Calculated properties

formula  space group  case  functional  remark  result
amorphous In-Zn oxide (In:Zn = 1:2)  -  H on metal at an O vacancy holding two H (charge +2)  r²SCAN  such values missed their lab check, which had only other elements; a learned potential made the glass  size of the quadrupole coupling C_Q of ²H (mean over 7 sites) 0.045 MHz; size of the quadrupole coupling C_Q of ²H (lowest of 7 sites) 0.031 MHz; size of the quadrupole coupling C_Q of ²H (highest of 7 sites) 0.058 MHz; scatter (1σ) of the size of the quadrupole coupling C_Q of ²H (over 7 sites) 0.009 MHz
bare α-quartz SiO2(0001), closed by siloxane bridges  -  reaction SiH(NMe2)3 → SiH(NMe2)2* + NMe2* (dissociative adsorption), 1.44 nm² cell  HSE06-D3(BJ)//r²SCAN+rVV10  one edge is a state of the slab's back  computed gap of the thin slab with its surface states (before the step) 7.71 eV; highest occupied level of the slab (before the step, relative to vacuum) -9.72 eV; lowest unoccupied level of the slab (before the step, relative to vacuum) -2.01 eV; computed gap of the thin slab with its surface states (at the transition state) 4.39 eV
PtAl2  Fm-3m  fluorite-type structure, in uniaxial strain normal to (110), lateral lattice held  r²SCAN  -  strain energy (at 1.2% tensile strain) 1.6 meV/atom; strain energy (at 3% tensile strain) 9.8 meV/atom; strain energy (at 6% tensile strain) 38.0 meV/atom; strain energy (at 9% tensile strain) 82.7 meV/atom; strain energy (at 12% tensile strain) 141.3 meV/atom; strain energy (at 15% tensile strain) 210.8 meV/atom
an intermediate of the gas-phase protolysis Pt(CH3)2CpI + HI → Pt(CH3)CpI2 + CH4  -  singlet, whose only reacting bonds are the old Pt-C and the new H-C  ωB97X-D3(BJ)  -  entropy at 298 K and 1 bar relative to the separated reactants -133.0 J/(mol K); Pt-H distance (additional bond between the two reactants) 1.89 Å; Pt-H Mayer bond order (additional bond between the two reactants) 0.21; total Hirshfeld charge on the first reactant's atoms 0.64 e
Zr-site co-substituted SrZrO3 perovskite (1 Sc + 1 Nb, 8-f.u. cell)  -  lowest arrangement found, stress-free, space group P-1, pseudocubic axes a ≤ b ≤ c, single domain at 0 K and fixed strain  r²SCAN+rVV10 with PBEsol's Born charges and ε∞  this method missed its lab check  lowest principal static permittivity 36.1; middle principal static permittivity 38.7; highest principal static permittivity 45.1
gaseous TaCl4(NiPr2)  -  name: tetrachloro(diisopropylamido)tantalum  G0W0@ωB97X-D3(BJ)//ωB97X-D3(BJ)  not checked against measurements  binding energy of occupied level 19 (counted from the highest, with levels of like energy grouped) 15.3 eV; binding energy of occupied level 20 (counted from the highest, with levels of like energy grouped) 15.6 eV; binding energy of occupied level 21 (counted from the highest, with levels of like energy grouped) 16.5 eV; binding energy of occupied level 22 (counted from the highest, with levels of like energy grouped) 17.4 eV; binding energy of occupied level 23 (counted from the highest, with levels of like energy grouped) 19.0 eV; binding energy of occupied level 24 (counted from the highest, with levels of like energy grouped) 20.7 eV
hydroxylated anatase TiO2 (001) facet with 4.7 singly coordinated OH groups per nm²  -  N atom (bonded to 2 C and Si, and to Ti of the surface) of intact adsorbed trimethyl(pyrrolidino)silane, coverage 0.78 per nm²  PBEsol ΔSCF on r²SCAN+rVV10 geometries  not checked against measurements; the real surface's full reconstruction is left out; at best metastable, as a reacted form is lower  core-level N 1s binding-energy shift (relative to N bonded to 2 C and Si in gaseous SiMe3(NC4H8)) 0.48 eV
bond scission step CH2CH* → C2H2* + H* on the Al/Rh-terminated (110) facet of RhAl decorated with Al adatoms at 15.8 nm⁻²  -  1.01 nm² cell  rev-vdW-DF2  this method missed its lab check on clean surfaces' barriers; the surface itself rearranges  activation barrier from the adsorbed reactant 0.94 eV; reverse activation barrier from the separately adsorbed products 0.70 eV
amorphous In-Zn oxide (In:Zn = 1:1)  -  O atom (bonded to 1 In and 2 Zn; 3.98 Å from the defect) at an O vacancy (charge +2; the missing O was bonded to 1 In and 2 Zn; nearest metals Zn at 2.0 Å, In at 2.1 Å, Zn at 2.4 Å, Zn at 3.4 Å and Zn at 3.4 Å)  r²SCAN  not checked against measurements; a learned potential made the glass; includes a lasting rearrangement of the glass; without the cell's charged background, about 0.2 eV higher per unit of positive charge; with the core hole its sign may differ  initial-state O 1s binding-energy shift (relative to its element's mean in the defect-free film) -0.11 eV; initial-state O 1s binding-energy shift (relative to the same atom without the defect) 0.04 eV
aqueous cleavage of the Si-B bond of SiH2(OH)-BH3⁻ (a cluster model of boron-doped silicon) by F⁻ with NH4⁺  -  3 further explicit waters, etchant at 1 mol/L, its parts already together, direct path with no adduct  PBE0-D3(BJ)/SMD//B3LYP-D4  this method missed its lab check  Gibbs energy of the product complex relative to the separated reactants (25 °C) -52.8 kJ/mol
grain boundary diffusion of Ru along the Σ3(111)[1-10] symmetric tilt boundary of fcc Ir  -  -  PBEsol  the same calculation in r2SCAN missed its lab check; not relaxed in its magnetic state  activation energy in the easiest direction minus the bulk's -0.79 eV; activation energy in the easiest direction minus the bulk's, plus the segregation energy -0.83 eV
an antiparallel bilayer of MgBr2 on SnSe2 in AbC AcB stacking  -  sites lettered from the bottom, anions in capitals, strained to a common lattice  r²SCAN+rVV10  not checked against measurements  computed band gap 1.11 eV
rutile tin dioxide  -  sulfur replacing oxygen, neutral, averaged over directions  HSE06 (partly with r²SCAN force constants) + T-matrix and Boltzmann transport  the same calculation in r2SCAN missed its lab check  lattice thermal conductivity at 300 K (1e17 defects/cm³) 47.7 W/(m K); lattice thermal conductivity at 300 K (1e18 defects/cm³) 47.5 W/(m K); lattice thermal conductivity at 300 K (1e19 defects/cm³) 46.0 W/(m K); lattice thermal conductivity at 300 K (1e20 defects/cm³) 36.8 W/(m K); lattice thermal conductivity at 300 K (1e21 defects/cm³) 19.0 W/(m K)
In vacancy near the interface of pseudomorphic In0.5Ga0.5As on InP(001)  -  0.8 Å into the InP from interface 1, at a site bonded to 2 As + 2 P  HSE06  one site in one model; the defect moves or rebonds away from this site  net spin moment (charge state 0) 1 μB; shortest distance across the vacancy, P-As (charge state 0) 2.39 Å; largest Hirshfeld spin of one atom, on Ga (charge state 0) 0.34 μB
hydroxylated monoclinic HfO2(-111), with 2.3 terminal OH and 2.3 bridging OH per nm²  -  gain peak (mostly the scissor of CH2 bonded to two C) in the infrared difference spectrum (after less before, reacting groups only, field normal to the surface, 20 cm-1 line width) of the step O-H* + Ru(EtCp)(dmpd) → O-Ru(EtCp)* + Hdmpd (dmpd = 2,4-dimethylpentadienyl), 1.3 nm² cell  r²SCAN+rVV10  such values missed their lab check in r2SCAN+rVV10; the product may have lower forms  harmonic wavenumber 1454 cm-1
Nb at the coincidence interface of Mo(110) with N-terminated WC-type TaN(0001)  -  one solute atom per 1.05 nm², matched at 15:14 surface cells, rotated by 0.4°, TaN strained by 1.4% and -0.7%  r²SCAN  this method missed its lab check; an idealized interface, with no sites tried inside the TaN; the fracture surfaces are metastable  Rice-Wang change in the work of separation per solute atom (negative if embrittling) (solute on the Mo fracture surface) 0.46 eV; change in the work of separation per area (solute on the Mo fracture surface) 0.07 J/m²
w-aluminum nitride  -  titanium replacing aluminum complexed with beryllium replacing aluminum, in its lowest form at each charge  DD-r²SCAN  not checked against measurements  relaxation volume (charge 0) -1.7 Å³; slope of the formation energy with tensile biaxial strain in the (001) plane (charge 0) 3 meV/%; slope of the formation energy with tensile strain under uniaxial stress along [100] (charge 0, minimum over orientations) -4 meV/%; slope of the formation energy with tensile strain under uniaxial stress along [100] (charge 0, maximum over orientations) 3 meV/%
gaseous ZnF(acac)  -  name: (acetylacetonato)fluorozinc  binary-encounter-Bethe (BEB) theory on G0W0 levels//ωB97X-D3(BJ)  not checked against measurements  total electron-impact ionization cross section at 70 eV 17.8 Å²; total electron-impact ionization cross section at 100 eV 18.2 Å²; total electron-impact ionization cross section at 200 eV 15.8 Å²; total electron-impact ionization cross section at 500 eV 10.2 Å²; total electron-impact ionization cross section at 1000 eV 6.45 Å²
polar orthorhombic (Pca21) HfO2 with Sc on 6.25% of the cation sites and compensating vacancies on 1.56% of the O sites  -  (001) film at +1% biaxial strain, one quasi-random Hf30Sc2O63 cell, uniform polarization reversal through the tetragonal structure  PBEsol  the same calculation in r2SCAN+rVV10 missed its lab check; the tetragonal structure is distorted; real films switch at far lower fields  intrinsic coercive field from the path's steepest slope (forward) 13.9 MV/cm; intrinsic coercive field from the path's steepest slope (backward) 14.3 MV/cm
amorphous In-Zn oxide (In:Zn = 2:1)  -  O atom (bonded to 2 In and 1 Zn; 2.83 Å from the defect) at an O vacancy (charge 0; the missing O was bonded to 3 In and 1 Zn; nearest metals In at 1.2 Å, In at 2.2 Å, In at 2.4 Å, Zn at 2.6 Å and In at 3.6 Å)  r²SCAN  such values missed their lab check; a learned potential made the glass; it may ionize in a larger cell  quadrupole coupling C_Q of ¹⁷O 4.05 MHz; field-gradient asymmetry η 0.25
β-ZrF4(100) with one extra ZrF4 unit  -  reaction Zr(OCH3)4* → Zr(OCH3)4(g) at the added Zr atom (originally bonded to 6 F), 1.54 nm² cell  RPBE//r²SCAN+rVV10  not checked against measurements  desorption energy of the etch product 0.58 eV
the reaction Ru(Me-amd)2(CO)2* → Ru(Me-amd)(CO)2* + Me-amd* on Ru(0001) precovered with 12.6 Si per nm²  -  1.59 nm² cell, Me-amd: N,N'-dimethylacetamidinate  harmonic transition-state theory on r²SCAN+rVV10//rev-vdW-DF2  the same calculation in rev-vdW-DF2 missed its lab check on clean surfaces' barriers; the surface itself rearranges; an adsorbed state may be short-lived; the layer has a lower arrangement that the search missed; the search may have missed a lower arrangement of the layer; the path may rise further; only an estimate, as no saddle converged; may be too fast, as any rise to the separated fragments isn't counted  log10 of the forward rate constant in s⁻¹ (200 °C) 12.4; log10 of the forward rate constant in s⁻¹ (300 °C) 12.4; log10 of the forward rate constant in s⁻¹ (400 °C) 12.5
amorphous multicomponent oxide with In, Ga and Zn cations in a mole ratio of 2:1:1  -  O atom (bonded to 3 In and 1 Ga; 3.41 Å from the defect) at interstitial H (charge -1; as H on metal; nearest metals In at 1.8 Å, In at 1.9 Å, Zn at 2.7 Å, Zn at 3.0 Å and In at 3.2 Å)  HSE06 on r²SCAN geometries  such values missed their lab check; a learned potential made the glass; usually not the lowest form at this charge  quadrupole coupling C_Q of ¹⁷O 2.00 MHz
bare In0.5Ga0.5As(110)  -  Cl atom (bonded to As and In of the surface) of reacted ClF3 (split into Cl (on As and In), F (on Ga), F (on In) and F (on Ga and In)), coverage 0.69 per nm²  r²SCAN ΔSCF on r²SCAN+rVV10 geometries  its lab check passed, but had no case like this; the alloy is an ordered stand-in; other products may be lower  core-level Cl 2p3/2 binding energy (from the vacuum level of the adsorbate-free surface, calibrated to one measured line) 203.77 eV
the aqueous cleavage of the Mo-O bond of MoO2(OH)-OMoO2OH (a cluster model of MoO3) by HF  -  6 further explicit waters, etchant at 1 mol/L, a path on which the metal first binds the new group  PBE0-D3(BJ)/SMD//B3LYP-D4  this method missed its lab check; includes the metal's uptake of water; the metal may hold too few waters; forms with a further bridge, which can be much lower, were left out  Gibbs energy of the product complex relative to the separated reactants (25 °C) 17.5 kJ/mol
reaction Ni2Al3(s) + NiCp2(g) → 3 NiAl(s) + 15/2 C(s) + 5/2 CH4(g)  -  -  optB88-vdW//rev-vdW-DF2  this method missed its lab check, putting depositions too far uphill  electronic reaction energy -6.35 eV; reaction free energy with each gas at 1 bar (200 °C) -7.07 eV; reaction free energy with each gas at 1 bar (300 °C) -7.21 eV; reaction free energy with each gas at 1 bar (400 °C) -7.33 eV
cubic tungsten  #229  step along [01-1] (that of faces tilted towards (111)) on the (211) surface, unreconstructed, one layer high, from the vicinal (533) surface with terraces 14.6 Å wide  RPBE on rescaled PBEsol geometries  the same calculation in r2SCAN+rVV10 missed its lab check; not converged with the slab's thickness or the k-mesh; depends on the convention for the terraces' area, here their perpendicular projection  step formation energy per period 368 meV; step formation energy per length 81.3 meV/Å
Ru2Al3  I4/mmm  Re on Ru's site  r²SCAN  -  Bader charge of Re -2.69 e; magnetic moment of Re 0 μB; relaxation volume 3.2 Å³; shortest Re-Ru distance 2.54 Å; shortest Re-Al distance 2.64 Å
Ta(CH3)3Cl2(a) → Ta(CH3)2Cl2(a) + CH3(a) on Al-terminated Al3Ta(110) with 5.0 adsorbed C2H5 per nm²  -  1.4 nm² cell  harmonic transition-state theory on RPBE//rev-vdW-DF2  the barrier may be too high, as the path starts above the reactants' lowest state; a lower path may have been missed; may be too fast, as any rise to the separated fragments isn't counted; DFT didn't follow the whole path; the reactant is unbound in this method, so this means little  log10 of the forward rate constant in s⁻¹ (200 °C) -12.2; log10 of the forward rate constant in s⁻¹ (300 °C) -8.0; log10 of the forward rate constant in s⁻¹ (400 °C) -5.1
gas-phase reaction MoCp2 + Si(OH)(CH3)(OSiH3)2 → MoH(OSi(CH3)(OSiH3)2)Cp2  -  second reactant: a molecular model of a silanol beside a methyl; surface modeled: a low-k organosilicate  PW6B95-D3(BJ)//ωB97X-D3(BJ)  not checked against measurements  activation enthalpy at 298 K (from separated reactants, singlet path) 5.8 kJ/mol
initial complex of Hf(C2H5)F3 with Zn(C2H5)2 on the gas-phase ligand-exchange pathway to Hf(C2H5)2F2 + Zn(C2H5)F  -  singlet  ωB97X-D3(BJ)  -  entropy at 298 K and 1 bar relative to the separated reactants -185.8 J/(mol K); total Hirshfeld charge on the first reactant's atoms -0.15 e
the gas-phase oxidative addition Co(CH2CHCH2)(CO)2 + CH4 → CoH(CH2CHCH2)(CH3)(CO)2  -  -  transition-state theory with Eckart tunneling on ωB97M-V//ωB97X-D3(BJ)  this method missed its lab check on rates; may be far slower at low pressure  log10 of the reaction probability per collision (100 °C, high-pressure limit) -21.6; log10 of the reaction probability per collision (200 °C, high-pressure limit) -17.9; log10 of the reaction probability per collision (300 °C, high-pressure limit) -15.5; log10 of the reaction probability per collision (400 °C, high-pressure limit) -13.8